Calculated properties

Calculations on W3SiO8 (space group C222) with rev-vdW-DF2 (remark: doubtful: it includes the strain energy of another functional's geometry) yield a ΔH_mix relative to WO2 (I41/amd) and SiO2 (I41/amd) of 77.55 meV per atom. With PBEsol, we obtain for WSiO4 (space group I-4m2) (remark: doubtful: the cell and its end members may not have kept one structure) a ΔH_mix relative to WO2 (I41/amd) and SiO2 (I41/amd) of 258.6 meV per atom. Calculations on WSi3O8 (space group C222) with r²SCAN (remark: doubtful: the cell and its end members may not have kept one structure) yield a ΔH_mix relative to WO2 (I41/amd) and SiO2 (I41/amd) of 246.8 meV per atom.